Simulation summary

When monoclinic RuPSe [#14] ((001) in-plane biaxial strain of +0.75%) is calculated with r²SCAN, the lattice constant a is 5.980 Å, the lattice constant b is 5.994 Å, the lattice constant c is 6.009 Å, the density is 7.032 g/cm³, the mean distance to the nearest neighbour is 2.404 Å and the shortest distance from P to its first shell of neighbours is 2.402 Å. As measured, unstrained RuPSe (arsenopyrite type, P21/c) has a density of 7.14 g/cm³ (298 K, X-ray density). We ran HSE on monoclinic Zn2GeSiN4 [#6] (using the Zn2SnSiN4 cell parameters) and found that its computed band gap is 1.6 eV. When tetragonal FrScO2 [#122] is calculated with r²SCAN, the formation energy is -2.9 eV per atom. When rhombohedral Hg2IrCu3 [#166] is calculated with HISS, the density of states within about 0.4 eV of the Fermi level is 0.264 states/eV per atom. We ran TM on cubic MgNiCuZn [#216] (external pressure of 2.5 GPa) and found that its computed band gap is 0.0 eV. We ran r²SCAN on orthorhombic HfTiC2 [#59] (using the HfZrC2 cell parameters) and found that its density of states within about 0.2 eV of the Fermi level is 0.136 states/eV per atom. When rhombohedral Lu2FeZnO6 [#148] is calculated with mBEEF, the largest spin moment on one atom is 1.771 μB. When NaScAg2Cl6 [R3] (+1.5% biaxial strain in the (0001) plane, other dimensions held) is calculated with r²SCAN, the static dielectric constant is 10.